Calculated properties

With DFT (r2SCAN), we obtain for F4 Mn1 Ni1 (I41md, #109) a decomposition energy ΔEd (compound minus competing phases) of 5 meV/atom.
Calculations on Co2 Cs3 O5 (Pm, #6) with r2SCAN+U yield a decomposition energy ΔEd (compound minus competing phases) of 20 meV/atom.
Calculations on Ba1 F7 Fe1 Ni1 (Imma, #74) with DFT-PBE yield a decomposition energy ΔEd (compound minus competing phases) of 12 meV/atom.
Calculations on As2 Au1 Na5 (R-3m, #166) with r2SCAN+rVV10 yield a decomposition energy ΔEd (compound minus competing phases) of 2 meV/atom.
With r2SCAN+U, we obtain for Co2 Cs3 Fe3 O10 (C2, #5) a decomposition energy ΔEd (compound minus competing phases) of 39 meV/atom.
Calculations on Cs4TiTe4 (P-421c) with DFT-PBE yield a decomposition energy ΔEd (compound minus competing phases) of -9 meV/atom.
With r2SCAN+rVV10, we obtain for Ba1 Li1 O4 V1 (Cc, #9) a decomposition energy ΔEd (compound minus competing phases) of 36 meV/atom.
Calculations on LaCrS3 (Pnma) with DFT (r2SCAN) yield a decomposition energy ΔEd (compound minus competing phases) of 29 meV/atom.
With DFT (r2SCAN), we obtain for ordered Sn0.6Ge0.4O2 (P21/c, #14) a decomposition energy ΔEd (compound minus competing phases) of 59 meV/atom and a cohesive energy per atom of 4.85 eV atom⁻¹.
Calculations on Li2 Na1 P3 Zn3 (R3m, #160) with r2SCAN+rVV10 yield a decomposition energy ΔEd (compound minus competing phases) of 60 meV/atom and a cohesive energy per atom of 2.78 eV atom⁻¹.
Calculations on As1 Os2 Sb1 Te2 (P-1, #2) with DFT (r2SCAN) yield a decomposition energy ΔEd (compound minus competing phases) of 22 meV/atom.
With r2SCAN+rVV10, we obtain for C1 Hf2 N4 (P-3m1, #164) a decomposition energy ΔEd (compound minus competing phases) of -35 meV/atom.
With r2SCAN+rVV10, we obtain for B1 F1 O3 Si1 (P21, #4) a decomposition energy ΔEd (compound minus competing phases) of 71 meV/atom.
Calculations on Al1 Cu1 Ir2 Tb2 (C2/m, #12) with DFT (r2SCAN) yield a decomposition energy ΔEd (compound minus competing phases) of 44 meV/atom and a total DOS at the Fermi energy of 0.43 per eV per atom.
Calculations on Al1 F6 Li1 V1 (P-31c, #163) with r2SCAN+U yield a decomposition energy ΔEd (compound minus competing phases) of 37 meV/atom.
Calculations on Co1 F3 (I4/m, #87) with r2SCAN+U yield a decomposition energy ΔEd (compound minus competing phases) of 9 meV/atom.
With DFT (r2SCAN), we obtain for Ca1 Co1 Ge1 (Pnma, #62) a decomposition energy ΔEd (compound minus competing phases) of 163 meV/atom and a total DOS at the Fermi energy of 0.52 per eV per atom.
Calculations on As10 Ba3 Gd2 Th5 (R-3m, #166) with r2SCAN+rVV10 yield a decomposition energy ΔEd (compound minus competing phases) of 10 meV/atom, a cohesive energy per atom of 5.50 eV atom⁻¹ and a total DOS at the Fermi energy of 0.21 per eV per atom.
With vdW-DF3-opt2, we obtain for K1 O1 Rb1 (R-3m, #166) a decomposition energy ΔEd (compound minus competing phases) of 29 meV/atom.
With r2SCAN+U, we obtain for Ag3NiF6 (P21/c) a decomposition energy ΔEd (compound minus competing phases) of 11 meV/atom.
With r2SCAN+rVV10, we obtain for CaLa2Si2 (P4/mbm) a decomposition energy ΔEd (compound minus competing phases) of -55 meV/atom and a total DOS at the Fermi energy of 0.35 per eV per atom.
With r2SCAN+rVV10, we obtain for Rh1 Te8 (R-3, #148) a decomposition energy ΔEd (compound minus competing phases) of 187 meV/atom and a total DOS at the Fermi energy of 0.51 per eV per atom.
Calculations on CuAlP2Se6 (P-31c) with r2SCAN+rVV10 yield a decomposition energy ΔEd (compound minus competing phases) of 6 meV/atom.
With DFT (r2SCAN), we obtain for Sc2IrO6 (P42/mnm) a decomposition energy ΔEd (compound minus competing phases) of 47 meV/atom.
With r2SCAN+U, we obtain for Li1 O6 Tc2 V1 (R3, #146) a decomposition energy ΔEd (compound minus competing phases) of 43 meV/atom.
With DFT (r2SCAN), we obtain for Cd2 La4 Os1 Y2 (Immm, #71) a decomposition energy ΔEd (compound minus competing phases) of 61 meV/atom and a total DOS at the Fermi energy of 0.97 per eV per atom.
With r2SCANh, we obtain for AgCdBS3 (C2221) a decomposition energy ΔEd (compound minus competing phases) of 44 meV/atom.
Calculations on Bi1 Cs1 In1 Sb1 (Pc, #7) with r2SCAN+rVV10 yield a decomposition energy ΔEd (compound minus competing phases) of 28 meV/atom.
With DFT (r2SCAN), we obtain for Mn2 Ni1 O6 Rb2 (C2/m, #12) a decomposition energy ΔEd (compound minus competing phases) of 25 meV/atom.
Calculations on Be2 F5 Na1 (Cc, #9) with DFT (r2SCAN) yield a decomposition energy ΔEd (compound minus competing phases) of 33 meV/atom.
Calculations on Mn2Ge (I4/mmm) with DFT (r2SCAN) yield a decomposition energy ΔEd (compound minus competing phases) of 28 meV/atom and a total DOS at the Fermi energy of 0.51 per eV per atom.
Calculations on Mn2Rh4PtAlB2 (P4/mbm) with DFT (r2SCAN) yield a decomposition energy ΔEd (compound minus competing phases) of 43 meV/atom and a total DOS at the Fermi energy of 0.20 per eV per atom.